Simulation summary

Crystal; Symmetry; Theory; Result
Ga3BN2P2; P3m1; HSE06 hybrid DFT; "C33 356.0 GPa; C44 67.33 GPa; VRH Poisson's ratio 0.249; empirically estimated Vickers hardness 12.94 GPa; polycrystalline P-wave velocity 7.355 km s⁻¹; speed of sound (shear waves, polycrystal) 4.255 km s⁻¹"
Sc3ZnAl2; P4/mmm; DFT (PBEsol); "C33 98.80 GPa; C44 89.85 GPa; Drude plasma energy ħω_p averaged over directions 3.268 eV; free-carrier plasma energy in the ab plane 3.516 eV; intraband plasma frequency ωp (E ∥ c) 2.707 eV; orientation-averaged ρλ product 18.71 10⁻¹⁶ Ω m²"
LaZrAs; P4/nmm; DFT (PBEsol); "C33 134.6 GPa; C44 21.07 GPa; Drude plasma energy ħω_p averaged over directions 2.595 eV; free-carrier plasma energy in the ab plane 2.850 eV; intraband plasma frequency ωp (E ∥ c) 1.989 eV; orientation-averaged ρλ product 26.26 10⁻¹⁶ Ω m²"
SnSi5C6; P-4m2; DFT (PBEsol); "C33 347.5 GPa; C44 198.5 GPa; VRH Poisson's ratio 0.192; empirically estimated Vickers hardness 24.02 GPa; polycrystalline P-wave velocity 10.07 km s⁻¹; speed of sound (shear waves, polycrystal) 6.222 km s⁻¹"
AgIn4AlSe8; P-42m; DFT (PBEsol); "C33 36.82 GPa; C44 18.40 GPa; VRH Poisson's ratio 0.283; polycrystalline P-wave velocity 3.064 km s⁻¹; speed of sound (shear waves, polycrystal) 1.686 km s⁻¹; Debye characteristic temperature from elastic data 185.9 K"
BaLa2Zn3; P4/mmm; DFT (PBEsol); "C33 65.01 GPa; C44 29.88 GPa; Drude plasma energy ħω_p averaged over directions 3.944 eV; free-carrier plasma energy in the ab plane 4.026 eV; intraband plasma frequency ωp (E ∥ c) 3.773 eV; orientation-averaged ρλ product 16.61 10⁻¹⁶ Ω m²"
InGaMo2O8; P-3m1; DFT (PBEsol); "C33 38.18 GPa; C44 16.42 GPa; VRH Poisson's ratio 0.283; polycrystalline P-wave velocity 4.151 km s⁻¹; speed of sound (shear waves, polycrystal) 2.282 km s⁻¹; Debye characteristic temperature from elastic data 297.2 K"
MgSnP2; I-42d; DFT (PBEsol); "C33 80.17 GPa; C44 36.84 GPa; VRH Poisson's ratio 0.313; polycrystalline P-wave velocity 5.271 km s⁻¹; speed of sound (shear waves, polycrystal) 2.748 km s⁻¹; Debye characteristic temperature from elastic data 313.9 K"
Mn3PtN; P-4m2; DFT (PBEsol); "C33 341.8 GPa; C44 95.61 GPa; maximum site-projected spin moment 2.569 μB; VRH Poisson's ratio 0.255; polycrystalline P-wave velocity 5.399 km s⁻¹; speed of sound (shear waves, polycrystal) 3.096 km s⁻¹"
Cu6Zn2N; P4/mmm; DFT (PBEsol); "C33 160.1 GPa; C44 40.40 GPa; VRH Poisson's ratio 0.339; polycrystalline P-wave velocity 5.027 km s⁻¹; speed of sound (shear waves, polycrystal) 2.481 km s⁻¹; Debye characteristic temperature from elastic data 365.2 K"
Ba2Ge3Si; P-6m2; DFT (PBEsol); "C33 73.51 GPa; C44 37.22 GPa; Drude plasma energy ħω_p averaged over directions 4.042 eV; free-carrier plasma energy in the ab plane 4.503 eV; intraband plasma frequency ωp (E ∥ c) 2.911 eV; orientation-averaged ρλ product 20.18 10⁻¹⁶ Ω m²"
BaRh3B2; P6/mmm; HSE06 hybrid DFT; "C33 425.2 GPa; C44 86.80 GPa; VRH Poisson's ratio 0.267; polycrystalline P-wave velocity 5.986 km s⁻¹; speed of sound (shear waves, polycrystal) 3.375 km s⁻¹; Debye characteristic temperature from elastic data 465.4 K"
MgSc2CAs; P4/mmm; DFT (PBEsol); "C33 211.1 GPa; C44 64.97 GPa; Drude plasma energy ħω_p averaged over directions 3.529 eV; free-carrier plasma energy in the ab plane 3.348 eV; intraband plasma frequency ωp (E ∥ c) 3.865 eV; orientation-averaged ρλ product 18.21 10⁻¹⁶ Ω m²"
BaAgGa3; I4mm; DFT (PBEsol); "C33 85.88 GPa; C44 36.65 GPa; VRH Poisson's ratio 0.289; polycrystalline P-wave velocity 3.728 km s⁻¹; speed of sound (shear waves, polycrystal) 2.031 km s⁻¹; Debye characteristic temperature from elastic data 239.8 K"
Nb3TiRh2; P4mm; DFT (PBEsol); "C33 272.4 GPa; C44 60.94 GPa; VRH Poisson's ratio 0.411; polycrystalline P-wave velocity 5.304 km s⁻¹; speed of sound (shear waves, polycrystal) 2.062 km s⁻¹; Debye characteristic temperature from elastic data 276.2 K"
MgCu2SiSe4; I-42m; DFT (PBEsol); "C33 82.86 GPa; C44 33.20 GPa; VRH Poisson's ratio 0.341; polycrystalline P-wave velocity 4.586 km s⁻¹; speed of sound (shear waves, polycrystal) 2.253 km s⁻¹; Debye characteristic temperature from elastic data 270.6 K"
SiTe2; I-42d; DFT (PBEsol); "C33 26.64 GPa; C44 20.92 GPa; VRH Poisson's ratio 0.262; polycrystalline P-wave velocity 2.485 km s⁻¹; speed of sound (shear waves, polycrystal) 1.411 km s⁻¹; Debye characteristic temperature from elastic data 146.9 K"
Hf2ReS3Te3; P3m1; rVV10; "C33 42.82 GPa; C44 9.52 GPa; VRH Poisson's ratio 0.271"
YPt2Al; P6_3/mmc; DFT (PBEsol); "C33 198.3 GPa; C44 59.48 GPa; VRH Poisson's ratio 0.337; polycrystalline P-wave velocity 4.288 km s⁻¹; speed of sound (shear waves, polycrystal) 2.127 km s⁻¹; Debye characteristic temperature from elastic data 270.0 K"
Mg4AsSe2Cl; I4/mmm; DFT (PBEsol); "C33 66.49 GPa; C44 34.74 GPa; highest Γ-point phonon frequency of the simulation cell 270.8 cm-1; VRH Poisson's ratio 0.238; polycrystalline P-wave velocity 5.204 km s⁻¹; speed of sound (shear waves, polycrystal) 3.049 km s⁻¹"
C6N6O3; P6_3/m; rVV10; "C33 22.63 GPa; C44 3.52 GPa; VRH Poisson's ratio 0.320"
MgTlO6I; P312; DFT (PBEsol); "C33 166.0 GPa; C44 38.95 GPa; VRH Poisson's ratio 0.319; polycrystalline P-wave velocity 5.269 km s⁻¹; speed of sound (shear waves, polycrystal) 2.717 km s⁻¹; Debye characteristic temperature from elastic data 393.6 K"
MgPb3S3Se; R3m; DFT (PBEsol); "C33 95.61 GPa; C44 45.37 GPa; VRH Poisson's ratio 0.288; polycrystalline P-wave velocity 3.820 km s⁻¹; speed of sound (shear waves, polycrystal) 2.086 km s⁻¹; Debye characteristic temperature from elastic data 239.2 K"
MgSc2SiO6; R-3; DFT (PBEsol); "C33 252.6 GPa; C44 80.16 GPa; VRH Poisson's ratio 0.245; polycrystalline P-wave velocity 8.269 km s⁻¹; speed of sound (shear waves, polycrystal) 4.806 km s⁻¹; Debye characteristic temperature from elastic data 740.8 K"
TiMoCu2Ge4; P4mm; DFT (PBEsol); "C33 226.7 GPa; C44 92.52 GPa; VRH Poisson's ratio 0.275; polycrystalline P-wave velocity 5.608 km s⁻¹; speed of sound (shear waves, polycrystal) 3.126 km s⁻¹; Debye characteristic temperature from elastic data 426.5 K"
MoAl5; P6_322; r2SCAN meta-GGA; "C33 301.4 GPa; C44 115.5 GPa; VRH Poisson's ratio 0.186; polycrystalline P-wave velocity 8.077 km s⁻¹; speed of sound (shear waves, polycrystal) 5.018 km s⁻¹; Debye characteristic temperature from elastic data 666.2 K"
Y2ScInO; P4/mmm; DFT (PBEsol); "C33 168.4 GPa; C44 63.67 GPa; Drude plasma energy ħω_p averaged over directions 3.701 eV; free-carrier plasma energy in the ab plane 3.787 eV; intraband plasma frequency ωp (E ∥ c) 3.522 eV; orientation-averaged ρλ product 14.13 10⁻¹⁶ Ω m²"
Hf3TiRh2; P4/mmm; DFT (PBEsol); "C33 216.5 GPa; C44 63.88 GPa; Drude plasma energy ħω_p averaged over directions 3.907 eV; free-carrier plasma energy in the ab plane 4.391 eV; intraband plasma frequency ωp (E ∥ c) 2.691 eV; orientation-averaged ρλ product 12.22 10⁻¹⁶ Ω m²"
Y2RhNi; P4/mmm; HSE06 hybrid DFT; "C33 152.0 GPa; C44 36.03 GPa; VRH Poisson's ratio 0.337; polycrystalline P-wave velocity 4.523 km s⁻¹; speed of sound (shear waves, polycrystal) 2.241 km s⁻¹; Debye characteristic temperature from elastic data 278.2 K"
Li2CaSiSe4; I-4; DFT (PBEsol); "C33 39.69 GPa; C44 8.44 GPa; VRH Poisson's ratio 0.393; polycrystalline P-wave velocity 3.547 km s⁻¹; speed of sound (shear waves, polycrystal) 1.488 km s⁻¹; Debye characteristic temperature from elastic data 170.2 K"
SnGe5C2; R3m; DFT (PBEsol); "C33 211.5 GPa; C44 42.89 GPa; VRH Poisson's ratio 0.231; polycrystalline P-wave velocity 5.121 km s⁻¹; speed of sound (shear waves, polycrystal) 3.030 km s⁻¹; Debye characteristic temperature from elastic data 377.1 K"
NaMgAsO4; I-4; DFT (PBEsol); "C33 50.56 GPa; C44 19.47 GPa; VRH Poisson's ratio 0.329; polycrystalline P-wave velocity 4.888 km s⁻¹; speed of sound (shear waves, polycrystal) 2.469 km s⁻¹; Debye characteristic temperature from elastic data 331.1 K"